DFT results

tetragonal intermetallic Ca2ScPt4Al3 (space group P-4m2) was studied in r²SCAN, where its electrons per atom (filled shells, Sc 3d) equals 1.8, its band centre from the Fermi level (filled shells, Sc 3d) equals -2.68 eV, its electrons per atom (filled shells, Pt 5d) equals 9.1, its band centre from the Fermi level (filled shells, Pt 5d) equals -3.89 eV, its electrons per atom (filled shells, Al 3p) equals 2.4 and its band centre from the Fermi level (filled shells, Al 3p) equals -3.29 eV. Within r²SCAN, Ta2Nb3 (space group Fmmm) is found to have an electrons per atom (filled shells, Ta 5d) of 4.0, a band centre from the Fermi level (filled shells, Ta 5d) of -1.71 eV, an electrons per atom (filled shells, Nb 4d) of 4.3 and a band centre from the Fermi level (filled shells, Nb 4d) of -1.64 eV.